Computed values

Within RPBE, O bulk diffusion in Mo (bcc) (remark: the same calculation in r2SCAN missed its lab check; the saddle lies below the minimum in this method, so it's no true barrier) is found to have an activation enthalpy of diffusion, including any defect formation enthalpy of -0.10 eV.
Within one-shot HSE06 on r2SCAN+rVV10 orbitals and geometries, a vacuum-separated HfO$_{2}$ (110) slab containing 6 cation planes and constructed from the tetragonal structure (space group P42/nmc) (indexed on a 3.6 × 3.6 × 5.2 Å cell, with 2 H2O taken up on each face per 26 Å² cell) (remark: not checked against measurements; it may have no barrier to the lower form; sensitive to the arrangement of H; only metastable; the k-mesh can miss a band edge) is found to have an IP (average of both sides) of 6.65 eV, an EA (average of both surfaces) of 0.62 eV and a calculated bandgap (counting any surface states) of 6.0 eV.
The O$_{N}$-O$_{N}$ complex in beta-silicon nitride in P6$_{3}$/m (in its lowest form at each charge) was studied in HSE (remark: the pair may not be bound; not checked against measurements), where its relaxation volume ΔV$_{rel}$ of the +2 charge state, Fermi energy at the valence band edge equals -2.1 Å3, its relaxation volume of the defect with charge +2, electron chemical potential at the CBM equals 2.3 Å3, its ∂E^f/∂ε$_{biax}$, (001) plane, tensile ε > 0, q = +2, E$_{F}$ = VBM equals 62 meV/% and its linear coefficient of E$_{f}$(ε) for uniaxial stress in the [100] direction, ε > 0 in tension, charge state +2, ε$_{F}$ at the VBM equals 18 meV/%.
Within harmonic transition-state theory on r2SCAN+rVV10//rev-vdW-DF2, the reaction Ni(CH2CHCH2)(Cp)* → Ni(Cp)* + CH2CHCH2* on Ni(111) (remark: the same calculation in rev-vdW-DF2 missed its lab check on barriers; the path may rise further; only an estimate, as no saddle converged) is found to have a log10 k$_{fwd}$ (s⁻¹) at 200 °C of 6.1, a log10 k$_{fwd}$ (s⁻¹) at 300 °C of 7.1, a log10 k$_{fwd}$ (s⁻¹) at 400 °C of 7.8, a lg(k$_{rev}$/s⁻¹) at 300 °C, site-normalised, unit coverages of -7.7 and a log10 of the probability of reaction per surface impingement from the gas at 300 °C of -0.1.
wurtzite AlN with Zn on 8.33% of the cation sites and Hf on 8.33% of the cation sites ((0001) film at -3% biaxial strain, one quasi-random Al40Zn4Hf4N48 cell) was studied in r²SCAN (remark: the same calculation in r2SCAN+rVV10 missed its lab check), where its electromechanical coupling coefficient k_t² equals 3.6 %.
Within r²SCAN, Sb on Zr's site in monoclinic ZrO2 in P21/c (in its lowest form at each charge) (remark: not checked against measurements) is found to have a relaxation volume ΔV$_{rel}$ of the +1 charge state, Fermi energy at the valence band edge of -0.5 Å3, a relaxation volume of the defect with charge +1, electron chemical potential at the CBM of -0.4 Å3, a ∂E^f/∂ε$_{biax}$, (001) plane, tensile ε > 0, q = +1, E$_{F}$ = VBM of 118 meV/% and a linear coefficient of E$_{f}$(ε) for uniaxial stress in the [100] direction, ε > 0 in tension, charge state +1, ε$_{F}$ at the VBM of 38 meV/%.
Within GGA-PBEsol, wurtzite GaN doped with 50% Gd on the cation sites (stress-free, one quasi-random Ga24Gd24N48 cell, uniform polarization reversal through the layered hexagonal structure) is found to have a spontaneous polarization P$_{s}$ (half the switched charge along c) of 87.5 μC cm⁻².
the reaction Mo((CH3)3CN)2(CH3NCH2)(N(CH3)2)* → Mo((CH3)3CN)2(N(CH3)2)* + CH3NCH2* on Si-terminated Mo3Si(110) was studied in RPBE//rev-vdW-DF2 (remark: the barrier may be too low, as DFT didn't follow the whole path), where its forward activation barrier from the adsorbed reactant equals 0.30 eV.
Within LAK on r2SCAN geometries, a Ga atom (neighbours O at 1.83, 1.87 and 1.88 Å; H at 1.66 Å; nearest metal Ga at 2.95 Å; 1.66 Å from the defect) at an O vacancy holding one H (charge 0; as H on metal; the missing O was bonded to 1 In, 1 Ga and 2 Zn; nearest metals Ga at 1.9 Å, Zn at 2.0 Å, In at 2.2 Å, Zn at 2.7 Å and Ga at 3.5 Å) in underdense amorphous InGaZnO$_{4}$ of density 5.53 g/cm³ (remark: not checked against measurements; a learned potential made the glass; it may ionize in a larger cell; the isotropic part lacks core polarization; this form is never the stable one in HSE06) is found to have an isotropic component of the ⁶⁹Ga hyperfine coupling tensor of 120 MHz, a smallest-magnitude ⁶⁹Ga A-tensor principal value of 114 MHz, a ⁶⁹Ga hyperfine tensor eigenvalue of second-largest magnitude of 115 MHz and a principal value of A(⁶⁹Ga) with the largest magnitude of 132 MHz.
Within transition-state theory on optB88-vdW//r2SCAN+rVV10, the reaction C5H15N2OSi* + H* → C5H16N2OSi at a full inhibitor layer of tris(dimethylamino)(methyl)silane (bound by SiMe(NMe2)3 + H* → SiC5H15N2* + C2H7N; 1.8 per nm²) on amorphous Al$_{2}$O$_{3}$ surface with an OH density of 7.2 nm⁻² (1.11 nm² cell) (remark: r2SCAN+rVV10 missed its lab check on layers' densities and losses; one patch of a glass that a learned potential made; the slab has a lower form) is found to have an Arrhenius activation energy of the forward reaction at 250 °C of 0.66 eV, a base-10 logarithm of the forward rate constant in s⁻¹ at 250 °C of 7.7, a lg(k$_{rev}$/s⁻¹), T = 250 °C of 12.5, an Arrhenius activation energy for desorption of the gaseous product at 250 °C of 1.31 eV and a log10 k in s⁻¹ for the product desorption step at 250 °C of 6.2.
Within scalar-relativistic r2SCAN, an isolated neutral V–Re atom pair (lowest electronic state found, spin-unrestricted) (remark: spin-contaminated, so the true ground state's may differ) is found to have a net number of unpaired spins at a separation of 1.8 Å of 0.00.
Within rev-vdW-DF2, the reaction Ni(iPr-amd)2* → Ni(iPr-amd)* + iPr-amd* on Ni-terminated δ-Ni2Si(100) (axes b < a < c) (iPr-amd: N,N'-diisopropylacetamidinate) (remark: DFT didn't follow the whole path) is found to have a length of the breaking Ni-N bond in the transition state of 3.41 Å, a rigid-slab imaginary frequency at the first-order saddle point, given as a positive number of 12 cm-1, a net Bader charge of the adsorbate at the transition state of -0.50 e and a zero-point energy correction to the forward activation energy of -0.04 eV.
Ba$_{Ga}$ in CuAu-ordered GaAlAs$_{2}$ (an ordered alloy) was studied in DD-RSH-CAM (remark: a charge may not be stable; this method missed its lab check), where its most positive stable charge equals 1 e and its lower end of the stable charge-state range equals -1 e.
Within GGA-PBEsol, diffusion of Pd along the Σ9 (221)[1$\bar{1}$0] symmetric tilt grain boundary of fcc Au (remark: the same calculation in r2SCAN missed its lab check) is found to have an energy barrier for migration along [1$\bar{1}$0] of the pair formed by Pd on an Au site and an Au vacancy of 0.75 eV and an energy barrier for migration along [11$\bar{4}$] of the pair formed by Pd on an Au site and an Au vacancy of 0.76 eV.
Within HSE06 (partly with r2SCAN force constants) + T-matrix and Boltzmann transport, F$_{O}$ in magnesia (MgO) in Fm$\bar{3}$m (charge +1, no free-carrier scattering, 1e20 defects/cm³) (remark: the same calculation in r2SCAN missed its lab check on dopants that give free carriers; the defect's scattering is probably a little low) is found to have a lattice contribution to the thermal conductivity at 200 K of 79.1 W m⁻¹ K⁻¹, a lattice contribution to the thermal conductivity at 400 K of 36.6 W m⁻¹ K⁻¹ and a lattice contribution to the thermal conductivity at 600 K of 23.2 W m⁻¹ K⁻¹.
Within r2SCAN+rVV10, Si(nPr)Cl3 adsorbed on Ru(0001), with a full layer of H in fcc hollows (coverage 0.99 per nm², intact) (remark: not checked against measurements) is found to have a binding energy to the surface (negative if bound) of -0.63 eV.
an adlayer of MeCp on Al/Sc-terminated Al3Sc(111) (1.16 nm² cell) was studied in RPBE//rev-vdW-DF2 (remark: not checked against measurements; a forced packing, past saturation), where its E$_{f}$ per adsorbate at 4.3 nm⁻² (average, referenced to CH$_{4}$(g) and H$_{2}$(g)) equals 8.08 eV.
Within RPBE ΔSCF on r2SCAN+rVV10 geometries, a Se atom (bonded to Si and 2 Ni of the surface) of reacted H2Se (split into Se (on Ni and Si) and 2 × H (on Si)) on pristine NiSi(010) in the Pnma setting with b as the smallest lattice parameter (coverage 0.89 per nm²) (remark: its lab check passed, but had no case like this; the thin slab distorts; the surface is metastable, as it has a lower form; its calibration, in a metal, may not carry over; other products may be lower) is found to have a Se 3d5/2 binding energy (referenced to the Fermi level, calibrated to one measured line) of 53.64 eV.
Within PBEsol + defect scattering theory, substitutional Si (Si_Lu) in the off-centre configuration in lutetium monosilicide (LuSi) in Cmcm (remark: not checked against measurements) is found to have an orientationally averaged specific residual resistivity (dilute limit) of 42.8 μΩ cm per at.%.
The reaction O-H* + Ta(NMe2)5 → O-Ta(NMe2)4* + HNMe2 (Ta(NMe2)5 = pentakis(dimethylamido)tantalum) at a full inhibitor layer of bis(dimethylamino)dimethylsilane (bound by SiMe2(NMe2)2 + H* → SiC4H12N* + C2H7N; 2.1 per nm²) on amorphous SiO$_{2}$ surface with an OH density of 4.1 nm⁻² (1.45 nm² cell, gas at 10 Pa) was studied in transition-state theory on rev-vdW-DF2//r2SCAN+rVV10 (remark: not checked against measurements; an unconfirmed saddle; one patch of a glass that a learned potential made; the slab has a lower form; with estimated vibrations), where its E$_{a}$(from adsorbed state, 250 °C) in the Arrhenius rate law equals 1.50 eV, its log10 of the surface reaction rate constant relative to the adsorbed state, k in s⁻¹, T = 250 °C equals -4.5, its lg(k$_{rev}$/s⁻¹), T = 250 °C equals 10.5 and its log10 of the reaction probability per surface collision at 250 °C equals -18.0.
Within detailed balance with unit sticking on r2SCAN+rVV10//rev-vdW-DF2, AlCl2F on Al-terminated Al3Ti(110) (remark: the same calculation in rev-vdW-DF2 missed its lab check on binding energies) is found to have a log10(k$_{des}$/s⁻¹) at 200 °C of -6.6, a log10(k$_{des}$/s⁻¹) at 300 °C of -2.5 and a log10(k$_{des}$/s⁻¹) at 400 °C of 0.3.
Within B3LYP-D4/C-PCM, the transition state in the aqueous cleavage of the In-O bond of In(OH)F(H2O)-OIn(OH)2(H2O) (a cluster model of In2O3) by acid hydrolysis with H3O⁺ (3 further explicit waters, etchant at 1 mol/L, hydrolysis; at this point: In-O breaks) is found to have a distance between the central In and the leaving O of 3.017 Å and an imaginary frequency magnitude of 113 cm-1.
Within r²SCAN, the Cl-decorated interface (6.7 Cl/nm²) between two C40 NbSi$_{2}$(0001) crystals (listed from the bottom up, close-packed rows parallel) (remark: an idealized interface) is found to have a mean Bader charge of the interlayer's Cl atoms of -0.65 e, a min. Cl-Si interatomic distance, d$_{min}$ of 2.57 Å and a min. Cl-Nb interatomic distance, d$_{min}$ of 2.45 Å.
The band of the Ge-H stretch of GeH bonded to two Ge (one mode per cell) at the reacting site after the step H* + H* → H2(g) (with both atoms from the first of two neighbouring top atoms that aren't dimerised (GeH-H and GeH-H); each site atom also has an outer H) on Ge(001)-(2×1):H surface (2.6 nm² cell) was studied in r2SCAN+rVV10 (remark: not checked against measurements; this method's intensities are noisy on Si and Ge, and weak ones by twofold or more; the product may have lower forms), where its integrated IR absorption intensity per cell, polarised along the surface normal equals 27 km/mol.